Computed values

polar orthorhombic (Pca21) Hf0.5Zr0.5O2, clamped to the polar phase's (101) plane at +1% biaxial strain, in its own lowest orientation, one quasi-random Hf16Zr16O64 cell; r2SCAN+rVV10; mean atomic charge of Hf from Bader analysis: 2.73 e; mean atomic charge of Zr from Bader analysis: 2.69 e; mean atomic charge of O from Bader analysis: -1.36 e
t-HfO2 (P42/nmc) co-doped on the anion sublattice with 1.56% N and 1.56% H, stress-free, Hf32O62NH cell; r2SCAN+rVV10; mean atomic charge of Hf from Bader analysis: 2.73 e; mean atomic charge of O from Bader analysis: -1.37 e; mean atomic charge of N from Bader analysis: -1.76 e; mean atomic charge of H from Bader analysis: -0.63 e